DFT (r2SCAN) gives an O atom (bonded to 2 Ga and 1 Zn; 3.81 Å from the defect) at interstitial H (charge -1; as H on metal; nearest metals In at 1.9 Å, In at 2.2 Å, Ga at 2.6 Å, Ga at 2.6 Å and Zn at 2.8 Å) in amorphous form of InGaZnO4 (remark: not checked against measurements; a learned potential made the glass; usually not the lowest form at this charge; without the cell's charged background, about 0.2 eV higher per unit of positive charge; with the core hole its sign may differ) an O 1s binding energy shift without final-state effects, relative to the O average in the defect-free film of -0.01 eV and a defect-induced initial-state shift in the O 1s binding energy of the same atom of -0.14 eV.